First-principles data

[r2SCAN+rVV10] P42/nmc tetragonal HfO2, Gd on 6.25% of cation sites, compensating O vacancies on 1.56% of O sites, in-plane lattice fixed to the polar phase's (001) plane at -1% biaxial strain, most stable orientation of this phase, one Hf30Gd2O63 special quasirandom structure (remark: not checked against measurements; the tetragonal cell is distorted, and is tetragonal only on average): length of the middle pseudocubic axis = 5.114 angstrom